Simulation summary

Calculations on the decomposition of surface-bound (CH<sub>3</sub>)<sub>3</sub>CNH<sub>2</sub> to surface-bound CH<sub>3</sub>C(CH<sub>2</sub>)(CH<sub>3</sub>)NH<sub>2</sub> and hydrogen adatom on Ni(111) with harmonic transition-state theory on r2SCAN+rVV10//rev-vdW-DF2 (remark: the same calculation in rev-vdW-DF2 missed its lab check on barriers) yield a 200 °C forward rate constant, log10(k/s⁻¹) of 5.4, a 300 °C forward rate constant, log10(k/s⁻¹) of 6.6, a 400 °C forward rate constant, log10(k/s⁻¹) of 7.5, a base-10 logarithm of the per-site reverse rate constant in s⁻¹ at 300 °C and unit coverages of 6.6 and a log10 of the reaction probability per gas-surface collision at 300 °C of -0.1.
With rev-vdW-DF2//r2SCAN+rVV10, we obtain for the reaction Si2H6(g) + H* → SiH3* + SiH4(g) (exchange with a surface group; the molecule's Si atom gives one of its own H atoms to the leaving group, and takes the surface's) at a surface Si atom on H-covered Si(001)-2×1, strained by +1.5% in its plane (surface cell area 2.44 nm²) (remark: not checked against measurements) a barrier height referenced to the adsorbed state of 1.78 eV, an apparent barrier referenced to separated reactants of 1.41 eV, a reverse activation energy from an intermediate of 1.88 eV and an overall energy barrier including desorption (largest rise from any state to a later one) of 1.78 eV.
Calculations on the reaction SiH2* → SiH* + H* (decomposition of an adsorbed fragment; the group's H moves to a surface Ge atom that is two bonds from its site) bridging the two atoms of one dimer (Ge and Ge) on otherwise clean Ge(001)-2×1, strained by −1.5% in its plane (2.48 nm² cell) with r2SCAN+rVV10 (remark: not checked against measurements) yield an energy of reaction of 0.32 eV.
With HSE06 on r2SCAN geometries, we obtain for an H atom (neighbours Ga at 1.56 Å (which has 3 O); nearest O at 2.44 and 2.71 Å) at interstitial H (charge -1; as H on metal; nearest metals Ga at 1.6 Å, Ga at 2.5 Å, Ga at 2.5 Å, In at 2.9 Å and Ga at 3.2 Å) in amorphous In-Ga oxide (In:Ga = 1:1) (remark: such values missed their lab check, which had only other elements; a learned potential made the glass; usually not the lowest form at this charge) a NQCC C_Q for ²H of 0.077 MHz and an EFG asymmetry parameter η of 0.02.
Calculations on the reaction [CH3S]* + Ru(EtCp)2 → EtCp* + [CH3S]Ru(EtCp)* (Ru(EtCp)2 = bis(ethylcyclopentadienyl)ruthenium) at a full inhibitor layer of methanethiol (bound by MeSH → CH3S* + ½ H2; 6.1 per nm²) on bare Cu(111) surface (cell footprint 1.48 nm², gas pressure set to 10 Pa) with transition-state theory on optB88-vdW//r2SCAN+rVV10 (remark: not checked against measurements; a lower path may exist; from a constrained structure, not a true saddle; with estimated vibrations) yield a base-10 logarithm of the unimolecular rate constant from the adsorbed state in s⁻¹ at 250 °C of -3.8.
With r2SCAN+rVV10//rev-vdW-DF2, we obtain for the splitting of SiH<sub>3</sub>SiH<sub>2</sub>SiH<sub>2</sub>* into SiH<sub>2</sub>SiH<sub>2</sub>* and SiH<sub>3</sub>* on the Mo<sub>3</sub>Si(110) surface with silicon as the outermost layer (remark: not checked against measurements; an adsorbate has partly split) a reaction energy at infinite separation of the adsorbed species of -1.26 eV.
With LAK on r2SCAN geometries, we obtain for an O atom (bonded to 2 Ga and 1 Zn; 2.46 Å from the defect) at interstitial H (charge -1; as H on metal; nearest metals Zn at 1.6 Å, Ga at 1.9 Å, Zn at 2.7 Å, Zn at 3.0 Å and Zn at 3.6 Å) in non-crystalline InGaZnO<sub>4</sub> (remark: such values missed their lab check; a learned potential made the glass; usually not the lowest form at this charge) an oxygen-17 quadrupolar coupling C_Q of 3.29 MHz.
With r2SCAN+rVV10, we obtain for a free-standing (001) film of 6 cation layers cut from polar orthorhombic (Pca21) HfO2 (polar axis c, with 3 H2O taken up on each face per 26 Å² cell, faces named by its polarization as cut) (remark: not checked against measurements) a ΔE<sub>bulk</sub> of the parent phase relative to the m-phase (P21/c) of 44.8 meV per cation.